monoclinic HfO2, iron dopant on a hafnium site (Fe_Hf), net spin 5 μB at charge +1 and 4 μB at charge 0
functional: HSE06 hybrid DFT
remark: the spin is unsure
configuration coordinate displacement ΔQ for the +1/0 transition: 3.31 amu^½ Å
largest shift in atomic position between the relaxed +1 and 0 charge states: 0.21 Å